Simulation summary

We ran r²SCAN on KBaMn2Bi3 (I4/mmm) and found that its crystal density is 6.69 g/cm3, its energy above the convex hull of competing phases is 0 meV atom⁻¹, its cohesive energy (E_coh) is 2.86 eV/atom and its Fermi-level density of states is 0.07 per eV per atom.
We ran r²SCAN on Ni6CoO8 (Immm) and found that its crystal density is 6.32 g/cm3, its energy above the convex hull of competing phases is 41 meV atom⁻¹ and its cohesive energy (E_coh) is 4.84 eV/atom.
When YbSiH6 (C2/c) is calculated with GGA-PBE, the crystal density is 5.10 g/cm3, the energy above the convex hull of competing phases is 82 meV atom⁻¹, the cohesive energy (E_coh) is 2.63 eV/atom and the Fermi-level density of states is 0.03 per eV per atom.
When ZrS2 (P-3m1) is measured, the cohesive energy is 5.98 eV per atom (heats of formation). When ZrS2 (hexagonal, P-3m1) is measured, the density is 3.82 g/cm³ (theoretical density). When ZrS2 (P63mc) is calculated with r²SCAN+rVV10, the crystal density is 3.72 g/cm3, the energy above the convex hull of competing phases is -51 meV atom⁻¹ and the cohesive energy (E_coh) is 5.84 eV/atom.
Experimentally, YPO4 (I41/amd) has a density of 4.31 g/cm³. When xenotime YPO4 (I41/amd) is calculated with r²SCAN, the crystal density is 4.25 g/cm3, the energy above the convex hull of competing phases is -193 meV atom⁻¹ and the cohesive energy (E_coh) is 6.45 eV/atom.
We ran r²SCAN on Cu5ScS4 (P2/m) and found that its crystal density is 5.09 g/cm3, its energy above the convex hull of competing phases is 46 meV atom⁻¹ and its cohesive energy (E_coh) is 4.22 eV/atom.
We ran GGA-PBE on Zr6SiBi2 (P-62m) and found that its crystal density is 8.09 g/cm3, its energy above the convex hull of competing phases is -45 meV atom⁻¹, its cohesive energy (E_coh) is 5.73 eV/atom and its Fermi-level density of states is 0.45 per eV per atom.
When Ti2Pt6Al7 (R-3) is calculated with r²SCAN, the crystal density is 9.83 g/cm3, the energy above the convex hull of competing phases is 45 meV atom⁻¹, the cohesive energy (E_coh) is 5.58 eV/atom and the Fermi-level density of states is 0.30 per eV per atom.
Experiment gives MgTe (phase not stated) a cohesive energy of 132 kcal/mol, or 2.86 eV per atom (four-coordinate structure). Experiment gives MgTe (wurtzite, P63mc) a density of 3.85 g/cm³. When MgTe (Pm-3n) is calculated with GGA-PBE, the crystal density is 2.95 g/cm3, the energy above the convex hull of competing phases is 83 meV atom⁻¹ and the cohesive energy (E_coh) is 2.76 eV/atom.
When Ba2InI3F2 (I4/mmm) is calculated with r²SCAN, the crystal density is 4.85 g/cm3, the energy above the convex hull of competing phases is 45 meV atom⁻¹ and the cohesive energy (E_coh) is 3.99 eV/atom.
When ScHS (P63/mmc) is calculated with GGA-PBE, the crystal density is 3.42 g/cm3, the energy above the convex hull of competing phases is -27 meV atom⁻¹ and the cohesive energy (E_coh) is 4.48 eV/atom.
When CsCr2Cl6 (Cm) is calculated with r²SCAN+U, the crystal density is 2.66 g/cm3 and the energy above the convex hull of competing phases is 31 meV atom⁻¹.
As measured, FeTa2O6 (P42/mnm) has a density of 7.9 g/cm³ (tapiolite, 298 K). When FeTa2O6 (P42/mnm) is calculated with r²SCAN, the crystal density is 8.21 g/cm3, the energy above the convex hull of competing phases is -14 meV atom⁻¹ and the cohesive energy (E_coh) is 6.92 eV/atom.
When CsPrSe2 (R-3m) is calculated with GGA-PBE, the crystal density is 5.00 g/cm3 and the energy above the convex hull of competing phases is -93 meV atom⁻¹.
When Bi2TeS2 (C2/m) is calculated with r²SCAN+D4, the crystal density is 7.05 g/cm3 and the energy above the convex hull of competing phases is 81 meV atom⁻¹.
When RbKAuAs (Pmmn) is calculated with r²SCAN+rVV10, the crystal density is 5.44 g/cm3, the energy above the convex hull of competing phases is 6 meV atom⁻¹ and the cohesive energy (E_coh) is 2.74 eV/atom.
When V2Si (phase not stated) is measured, the density is 5.48 g/cm³ (288 to 298 K). We ran GGA-PBE on V2Si (I4/mcm) and found that its crystal density is 5.40 g/cm3, its energy above the convex hull of competing phases is 110 meV atom⁻¹, its cohesive energy (E_coh) is 5.54 eV/atom and its Fermi-level density of states is 1.15 per eV per atom.
We ran r²SCAN+rVV10 on ordered AsSe3S3 (R32) and found that its crystal density is 3.40 g/cm3, its energy above the convex hull of competing phases is 119 meV atom⁻¹ and its cohesive energy (E_coh) is 2.86 eV/atom.
We ran r²SCAN+U on K3Co4O8 (P-4) and found that its crystal density is 3.33 g/cm3.
In experiments on Cs2LiLaBr6 (elpasolite, Fm-3m), the density is 4.1 g/cm³ (approximate value, Ce-doped). When Cs2LiLaBr6 (R-3m) is calculated with r²SCAN+rVV10, the crystal density is 4.19 g/cm3, the energy above the convex hull of competing phases is 26 meV atom⁻¹ and the cohesive energy (E_coh) is 3.73 eV/atom.
When Sr3CrRuO7 (I4mm) is calculated with r²SCAN, the crystal density is 5.71 g/cm3, the energy above the convex hull of competing phases is 40 meV atom⁻¹, the cohesive energy (E_coh) is 5.43 eV/atom and the Fermi-level density of states is 0.28 per eV per atom.
When LaUSi2Te6 (P2/c) is calculated with GGA-PBE, the crystal density is 5.09 g/cm3, the energy above the convex hull of competing phases is 107 meV atom⁻¹, the cohesive energy (E_coh) is 3.96 eV/atom and the Fermi-level density of states is 0.31 per eV per atom.
When Bi2MnTe4 (R-3m) is calculated with r²SCAN+rVV10, the crystal density is 7.30 g/cm3, the energy above the convex hull of competing phases is 12 meV atom⁻¹ and the cohesive energy (E_coh) is 2.99 eV/atom.
We ran r²SCAN on VNi2Si2 (Immm) and found that its crystal density is 6.07 g/cm3, its energy above the convex hull of competing phases is 140 meV atom⁻¹, its cohesive energy (E_coh) is 5.08 eV/atom and its Fermi-level density of states is 0.28 per eV per atom.
Measurements on MnMoO4 (monoclinic, C2/m) find a density of 4.05 g/cm³ (298 K). When MnMoO4 (C2/m) is calculated with r²SCAN+rVV10, the crystal density is 5.83 g/cm3, the energy above the convex hull of competing phases is 41 meV atom⁻¹, the cohesive energy (E_coh) is 5.64 eV/atom and the Fermi-level density of states is 0.16 per eV per atom.
When Lu2Sc2Ni2C5 (Pmm2) is calculated with r²SCAN, the crystal density is 7.48 g/cm3, the energy above the convex hull of competing phases is -10 meV atom⁻¹, the cohesive energy (E_coh) is 6.36 eV/atom and the Fermi-level density of states is 0.21 per eV per atom.
When Sc2SiI (P63/mmc) is calculated with r²SCAN, the crystal density is 4.23 g/cm3, the energy above the convex hull of competing phases is 128 meV atom⁻¹, the cohesive energy (E_coh) is 4.39 eV/atom and the Fermi-level density of states is 0.59 per eV per atom.
In the lab, Ca (Fm-3m) shows a cohesive energy of 42.1 kcal/mol (0 K). In the lab, Ca (fcc, Fm-3m) shows a density of 1.54 g/cm³ (293 K, macroscopic). When Ca (P6/mmm) is calculated with r²SCAN, the crystal density is 1.52 g/cm3, the cohesive energy (E_coh) is 2.03 eV/atom and the Fermi-level density of states is 1.517 per eV per atom.
When ScFe4Si2 (Pnnm) is calculated with r²SCAN, the crystal density is 5.84 g/cm3, the energy above the convex hull of competing phases is 19 meV atom⁻¹, the cohesive energy (E_coh) is 4.96 eV/atom and the Fermi-level density of states is 0.49 per eV per atom.
When KTaN2 (P4/nmm) is calculated with r²SCAN, the crystal density is 6.08 g/cm3, the energy above the convex hull of competing phases is 103 meV atom⁻¹ and the cohesive energy (E_coh) is 5.61 eV/atom.
When ZnCo3O4 (P63mc) is calculated with r²SCAN+U, the crystal density is 5.33 g/cm3 and the energy above the convex hull of competing phases is 5 meV atom⁻¹.
When K2MnS2 (Ibam) is calculated with r²SCAN, the crystal density is 2.46 g/cm3, the energy above the convex hull of competing phases is -48 meV atom⁻¹ and the cohesive energy (E_coh) is 3.52 eV/atom.